Task: estimate the r2SCAN+rVV10 result for In2BiO3F3 [#14].
Answer: magnetic moment per atom 0.0 μ_B/atom

Q: What does DFT (r2SCAN) give for the (021) surface of YInS3 [Pnma]?
A: The surface energy σ is 0.7 J/m².